Computed values

Crystal, Symmetry, Theory, Result
NaSbSe2, "C2/c, monoclinic", r2SCAN+rVV10, shortest Sb–Se bond length 2.60 Å; shortest Na–Se bond length 2.97 Å
K2PuI4Br2, C2/m, r2SCAN+U, abs(C_Q) for I 287 MHz; highest-frequency I NQR line 83.1 MHz; electric field gradient V_zz at Br 8.90 ×10²¹ V/m²; asymmetry parameter η of the Br EFG tensor 0.09; abs(C_Q) for Br 66.4 MHz; highest-frequency Br NQR line 33.2 MHz